DFT results

baddeleyite (zirconia), nearest-neighbor La(Zr)–H(i) pair, charge -1, spin 1/2, about C1 symmetry, nucleus: Zr with 7 O at 2.04 to 2.26 Å, 3.34 Å from the atom with the most spin by DD-PBE0 on HSE06 geometries (remark: hardly checked against measurements for such a metal; this charge is never the stable one; much of the isotropic part may be the PAW potential's error; the isotropic part is numerically unsure by about 3 MHz; the orbital term is left out, and may be large; the isotropic part lacks core polarization) => ⁹¹Zr isotropic hyperfine coupling constant 10.4 MHz
HfZrO4 (Pc), W on Hf's site next to interstitial O, polar orthorhombic phase, Hf and Zr in alternate (001) planes, charge +1, spin 1/2, about C1 symmetry, nucleus: Zr with 8 O at 2.13 to 2.46 Å, 4.4 Å from the atom with the most spin by PBEsol on HSE06 geometries (remark: hardly checked against measurements for such a metal; this charge is never the stable one; the isotropic part is numerically unsure by about 3 MHz; the isotropic part lacks core polarization) => ⁹¹Zr isotropic hyperfine coupling constant 2.88 MHz